Crystal  Symmetry  Theory  Result
Rb3Cu2InF9  C2/m  r²SCAN+U  Cu magnetic moment 0.42 Bohr magnetons
LaRu2GeP  I4mm  DFT-r2SCAN  ⟨ε2^inter⟩ (800–2500 nm) 18
Sc2BiP  R-3m  DFT-r2SCAN  reflectance at 450 nm 49 %; reflectance at 550 nm 43 %; reflectance at 633 nm 40 %; reflectance at 650 nm 40 %
CoPd5Se  P4/mmm  DFT-r2SCAN  ΔEf -0.12 eV per atom
La2MgZn3Ga4  P-4m2  DFT-r2SCAN  plasma energy 4.28 eV; root-mean-square Fermi velocity 6.92 ×10⁵ m/s; product of resistivity and mean free path 19.5 ×10⁻¹⁶ Ω m²; lowest free-carrier plasma energy 3.73 eV; max. plasma freq. 4.53 eV; electrical resistivity times electron mean free path (ρ·λ) for transport along the best axis 17.8 ×10⁻¹⁶ Ω m²
MgV2O6  P21  DFT-r2SCAN  electric field gradient (EFG) Vzz at magnesium nuclei -1.50 ×10²¹ V/m²; asymmetry parameter of the electric field gradient at Mg 0.98; size of the Mg NMR quadrupolar coupling CQ 7.20 MHz; highest nuclear quadrupole resonance frequency of magnesium 1.91 MHz
Rb3MnIn3Br8  R-3m  r²SCAN+U+rVV10  300 K effective density of valence-band states NV 2.9e+20 cm⁻³; splitting between the top valence band and the next same-spin band 0.00 eV; energy offset to the valence-band maximum of the other spin channel 0.01 eV
La6SbSe3S2  C2/m  r²SCAN+rVV10  spectral position of the reflectivity minimum 620 nm; reflectance at the dip 15 %
YRhGe3  Pmn21  DFT-r2SCAN  lightness (L*) 78; CIELAB a* (+ red, − green) -1; CIE 1976 b* coordinate 2; C* (CIELAB color) 2
Sr2MgSbO6  Fm-3m  DFT-r2SCAN  net magnetic moment μ 0.10 μB/atom
Ca2ScInO  P4/mmm  DFT-r2SCAN  lightness (L*) 75; CIELAB a* (+ red, − green) 1; CIE 1976 b* coordinate 7; C* (CIELAB color) 7
YMg14Al  Amm2  DFT-r2SCAN  ε″ (interband, 3 eV) 5.3; ε″ (interband, 5 eV) 1.2
Rb6I2BrCl3  C2/m  r²SCAN+rVV10 shifted to the HSE06 gap  refractive index n (λ → ∞) 1.62; electronic part of the relative permittivity (εel) 2.63; refractive index at 589 nm 1.65; long-wavelength birefringence 0.005; optical birefringence at 589 nm 0.006; Vd 35
CaBi2F12  P-1  r²SCAN+rVV10  electron effective mass parallel to the layers 1.2 m0; density-of-states mass of conduction electrons 1.2 m0; effective density of states in the conduction band at 300 K 3.1e+19 cm⁻³; energy separation to the next conduction band 0.53 eV; effective hole mass 34 m0; intralayer hole effective mass 28 m0
CaOsO3  Pnma  DFT-r2SCAN  shortest Os–O bond length 2.00 angstrom; shortest Ca–O bond length 2.29 angstrom
ZrNb2Pd9  I4/mmm  DFT-r2SCAN  ΔEf -0.56 eV per atom